Computed values

When ordered Zn$_{0.5}$Cd$_{0.25}$Hg$_{0.25}$Te$_{0.75}$Se$_{0.25}$ in Cm is calculated with r²SCAN, the formation energy from the elements is -0.50 eV per atom.
When a 2D sheet of Ta₂ReS₅Se in Cm (1 monolayer) is calculated with rVV10, the formation energy from the elements is -0.88 eV per atom.
We ran WC on zirconium aluminum oxide (Zr$_{3}$Al$_{2}$O) in P4$_{1}$32 (remark: doubtful: it includes the strain energy of another functional's geometry) and found that its formation energy from the elements is -1.34 eV per atom.
We ran GGA-PBEsol on ordered Hf$_{0.5}$Ti$_{0.5}$WO$_{4}$ in Cmm2 and found that its formation energy from the elements is -2.59 eV per atom.
When ordered Ba$_{0.75}$Ca$_{0.25}$Te$_{0.25}$Se$_{0.75}$ in Amm2 is calculated with r²SCAN, the formation energy from the elements is -2.24 eV per atom.
When strontium gallium fluoride (SrGaF$_{5}$) in C2/c is calculated with GGA-PBEsol, the formation energy from the elements is -3.19 eV per atom.
We ran GGA-PBEsol on In$_{5}$N$_{2}$AsSb$_{2}$ in Cm and found that its formation energy from the elements is 0.10 eV per atom.
When SrHOI in C2/m is calculated with r²SCAN+rVV10, the formation energy from the elements is -2.16 eV per atom.